| Compound | Space group | Case | Theory | Average distance from the dopant site to its 4 nearest neighbors [Å] | Atomic volume change ΔΩ/Ω_0 [%] |
|---|---|---|---|---|---|
| cubic Ag2O | Pn-3m, cubic | F dopant on an O site, F doping level: 25% | PBE | 2.409 | -6.464 |
| Rb2Se4Te | C2/m, monoclinic | Nb dopant on a Te site, Nb doping level: 25% | r2SCAN | 2.511 | 2.842 |